Computed values

r2SCAN+rVV10 predicts that the reaction Si-N + HCl → Si-Cl + H-N of one molecule with one Si-N bond in amorphous SiOCN containing 11 atomic percent hydrogen (modeled as Si₄₀O₄₀N₁₈C₁₀H₁₄) (at one 1.69 Å bond picked for a low transition state, with the attacked Si bonded to 2 O and 2 N, and the leaving N to 1 H and 2 Si at angles of 117° and 135° to the bond, with the molecule beside it, before it reacts) (remark: the glass is a bond-switching model) has a q_Bader(attacked Si) of 3.18 e, an AIM charge on the departing nitrogen atom of -1.98 e, an atoms-in-molecules (AIM) net charge of the molecule's chlorine of -0.40 e and a net atomic charge of the transferred H from Bader analysis of 0.38 e.
r2SCAN+rVV10 predicts that the reaction Si-H + H2 → Si-H + H2 of one molecule with one Si-H bond in amorphous hydrogenated silicon carbonitride (a-SiCN:H) containing 39 at.% hydrogen (Si₃₆N₂₂C₂₈H₅₄ model) (at one 1.46 Å bond picked for a low product, with the attacked Si bonded to 1 H and 3 N, and the leaving H to 1 Si, with the molecule beside it, before it reacts) (remark: the glass is a bond-switching model) has a q_Bader(attacked Si) of 3.00 e, an AIM charge on the departing hydrogen atom of -0.71 e, a Bader charge of the molecule-derived attacking H of -0.01 e and a net atomic charge of the transferred H from Bader analysis of 0.00 e.
r2SCAN+rVV10 gives the reaction Si-CH3 + HF → Si-F + CH4 of one molecule with one Si-CH3 bond in organosilica glass (SiCOH) with Si:CH3 = 3:1 (model composition Si₃₀C₁₀O₅₅H₃₀) (at one 1.83 Å bond picked for a low product, with the attacked Si bonded to 3 O and 1 C, and the leaving C to 3 H and 1 Si at angles of 110°, 111° and 112° to the bond, in the product) (remark: the glass is a bond-switching model) a q_Bader(attacked Si) of 3.28 e and an atoms-in-molecules (AIM) net charge of the molecule's fluorine of -0.85 e.
r2SCAN+rVV10 gives the reaction Si-O + HBr → Si-Br + H-O of one molecule with one Si-O bond in P-doped silica glass (PSG, atomic P/Si = 1/8, Si₃₂P₄O₇₄ supercell) (product structure from scission of a representative 1.61 Å bond in a 162° Si–O–Si bridge, target Si originally bound to 4 O, departing O to 2 Si) (remark: the glass is a bond-switching model; the attacked bond doesn't fully break) a q_Bader(attacked Si) of 3.17 e, an AIM charge on the departing oxygen atom of -1.53 e, an atoms-in-molecules (AIM) net charge of the molecule's bromine of -0.68 e and a net atomic charge of the transferred H from Bader analysis of 0.69 e.
r2SCAN+rVV10 predicts that the reaction Si-O + HF → Si-F + H-O of one molecule with one Si-O bond in 7 at.% F-doped silica glass (SiOF) modeled as Si₃₆F₈O₆₈ (in the reactant complex for cleavage of one typical Si–O bond (length 1.63 Å, Si–O–Si angle 130°, Si center bound to 4 O, departing O to 2 Si)) (remark: the glass is a bond-switching model) has a q_Bader(attacked Si) of 3.27 e, an AIM charge on the departing oxygen atom of -1.62 e, an atoms-in-molecules (AIM) net charge of the molecule's fluorine of -0.80 e and a net atomic charge of the transferred H from Bader analysis of 0.74 e.
r2SCAN+rVV10 predicts that the reaction Si-O + HF → Si-F + H-O of one molecule with one Si-O bond in p-OSG (SiCOH) with 2 CH3 per 3 Si (cell composition Si₂₇C₁₈O₄₅H₅₄) (product structure for one 1.63 Å bond taken as typical, between an attacked Si with 3 O and 1 C nearest neighbours and a leaving O with 2 Si at 133° to the bond) (remark: the glass is a bond-switching model) has a q_Bader(attacked Si) of 3.16 e, an AIM charge on the departing oxygen atom of -1.47 e, an atoms-in-molecules (AIM) net charge of the molecule's fluorine of -0.86 e and a net atomic charge of the transferred H from Bader analysis of 0.66 e.
r2SCAN+rVV10 predicts that the reaction Si-Si + H2O → Si-OH + H-Si of one molecule with one Si-Si bond in hydrogenated a-SiC containing 42 atom % H (Si₄₀C₄₄H₆₀ supercell) (at one 2.41 Å bond picked as typical, with the attacked Si bonded to 3 C and 1 Si, and the leaving Si to 3 C and 1 Si at angles of 100°, 104° and 118° to the bond, in the product) (remark: the glass is a bond-switching model) has a q_Bader(attacked Si) of 2.81 e, an AIM charge on the departing silicon atom of 2.73 e, an atoms-in-molecules (AIM) net charge of the molecule's oxygen of -1.43 e and a net atomic charge of the transferred H from Bader analysis of -0.68 e.
r2SCAN+rVV10 predicts that the reaction Si-O + HCl → Si-Cl + H-O of one molecule with one Si-O bond in carbon-bridged OSG (SiCOH) with bridging CH₂:O = 1:3 (model Si₃₂C₁₆O₄₈H₃₂) (transition state for one representative 1.63 Å bond, attacked Si coordinated to 3 O and 1 C, leaving O coordinated to 2 Si at 140° to that bond) (remark: the glass is a bond-switching model; the attacked bond doesn't fully break) has a q_Bader(attacked Si) of 3.06 e, an AIM charge on the departing oxygen atom of -1.50 e, an atoms-in-molecules (AIM) net charge of the molecule's chlorine of -0.77 e and a net atomic charge of the transferred H from Bader analysis of 0.66 e.
r2SCAN+rVV10 predicts that the reaction Si-N + HF → Si-F + H-N of one molecule with one Si-N bond in amorphous SiN:H containing 20 at.% hydrogen (modeled as Si₄₄N₆₂H₂₆) (adsorbate-free starting structure, one typical 1.76 Å bond, first shell of the target Si: 4 N, of the leaving N: 3 Si at 120° and 122° to the bond) (remark: the glass is a bond-switching model) has a q_Bader(attacked Si) of 3.08 e and an AIM charge on the departing nitrogen atom of -2.30 e.
r2SCAN+rVV10 gives the reaction Si-OH + NH3 → Si-NH2 + H2O of one molecule with one Si-OH bond in a-SiO₂ with OH:Si = 1:6 (Si₃₆O₇₅H₆ cell) (at one 1.61 Å bond picked as typical, with the attacked Si bonded to 4 O, and the leaving O to 1 H and 1 Si at an angle of 123° to the bond, in the product) (remark: the glass is a bond-switching model) a q_Bader(attacked Si) of 3.24 e and an atoms-in-molecules (AIM) net charge of the molecule's nitrogen of -1.68 e.
r2SCAN+rVV10 predicts that the reaction Si-O + HF → Si-F + H-O of one molecule with one Si-O bond in regular-density glassy SiO₂ (structure created by bond switching) (in the product structure for one 1.64 Å bond of the attacked SiO4 unit, selected for low transition-state energy, the leaving O bridging 2 Si at an angle of 129°) (remark: the glass is a bond-switching model) has a q_Bader(attacked Si) of 3.27 e, an AIM charge on the departing oxygen atom of -1.47 e, an atoms-in-molecules (AIM) net charge of the molecule's fluorine of -0.85 e and a net atomic charge of the transferred H from Bader analysis of 0.67 e.
r2SCAN+rVV10 gives the reaction Si-N + H2 → Si-H + H-N of one molecule with one Si-N bond in amorphous SiBCN containing 8 atomic percent hydrogen (modeled as Si₂₈B₂₄N₅₄C₈H₁₀) (at one 1.77 Å bond picked as typical, with the attacked Si bonded to 4 N, and the leaving N to 1 B and 2 Si at angles of 110° and 130° to the bond, in the product) (remark: the glass is a bond-switching model; other bonds change too; the attacked bond doesn't fully break) a q_Bader(attacked Si) of 3.05 e, an AIM charge on the departing nitrogen atom of -1.98 e, a Bader charge of the molecule-derived attacking H of -0.74 e and a net atomic charge of the transferred H from Bader analysis of 0.44 e.
r2SCAN+rVV10 predicts that the reaction Si-C + NH3 → Si-NH2 + H-C of one molecule with one Si-C bond in amorphous hydrogenated silicon carbonitride (a-SiCN:H) containing 21 at.% hydrogen (Si₄₆N₃₂C₂₆H₂₈ model) (at one 1.96 Å bond picked for a low transition state, with the attacked Si bonded to 1 H and 3 C, and the leaving C to 4 Si at angles of 87°, 99° and 117° to the bond, in the product) (remark: the glass is a bond-switching model) has a q_Bader(attacked Si) of 2.84 e, an AIM charge on the departing carbon atom of -2.09 e, an atoms-in-molecules (AIM) net charge of the molecule's nitrogen of -1.65 e and a net atomic charge of the transferred H from Bader analysis of 0.03 e.
r2SCAN+rVV10 predicts that the reaction Si-O + HCl → Si-Cl + H-O of one molecule with one Si-O bond in vitreous Si₂N₂O (at one 1.63 Å bond picked for a low transition state and for a low product, with the attacked Si bonded to 3 O and 1 N, and the leaving O to 2 Si at an angle of 120° to the bond, with the molecule beside it, before it reacts) (remark: a learned potential made the glass) has a q_Bader(attacked Si) of 3.19 e, an AIM charge on the departing oxygen atom of -1.63 e, an atoms-in-molecules (AIM) net charge of the molecule's chlorine of -0.43 e and a net atomic charge of the transferred H from Bader analysis of 0.41 e.
r2SCAN+rVV10 predicts that the reaction Si-O + H2O → Si-OH + H-O of one molecule with one Si-O bond in amorphous CaMgSi2O6 (at one 1.59 Å bond picked as typical, with the attacked Si bonded to 4 O, and the leaving O to 1 Si and 2 Ca at angles of 129° and 130° to the bond, with the molecule beside it, before it reacts) (remark: a learned potential made the glass; other bonds change too) has a q_Bader(attacked Si) of 3.23 e, an AIM charge on the departing oxygen atom of -1.58 e, an atoms-in-molecules (AIM) net charge of the molecule's oxygen of -1.38 e and a net atomic charge of the transferred H from Bader analysis of 0.65 e.
r2SCAN+rVV10 gives the reaction Si-O + HCl → Si-Cl + H-O of one molecule with one Si-O bond in OSG (SiCOH) with one methyl group per Si atom (modeled as Si₂₂C₂₂O₃₃H₆₆) (at one 1.64 Å bond picked for a low transition state, with the attacked Si bonded to O at 1.61, O at 1.64, O at 1.64 and C at 1.84 Å, and the leaving O to 2 Si at an angle of 127° to the bond, with the molecule beside it, before it reacts) (remark: the glass is a bond-switching model) a q_Bader(attacked Si) of 3.15 e, an AIM charge on the departing oxygen atom of -1.63 e, an atoms-in-molecules (AIM) net charge of the molecule's chlorine of -0.41 e and a net atomic charge of the transferred H from Bader analysis of 0.38 e.
r2SCAN+rVV10 gives the reaction Si-O + H2O → Si-OH + H-O of one molecule with one Si-O bond in vitreous MgSiO₃ (at one 1.61 Å bond picked as typical, with the attacked Si bonded to 4 O, and the leaving O to 1 Si and 3 Mg at angles of 82°, 99° and 113° to the bond, at the transition state) (remark: a learned potential made the glass; other bonds change too; the attacked bond doesn't fully break) a q_Bader(attacked Si) of 3.22 e, an AIM charge on the departing oxygen atom of -1.54 e, an atoms-in-molecules (AIM) net charge of the molecule's oxygen of -1.33 e and a net atomic charge of the transferred H from Bader analysis of 0.64 e.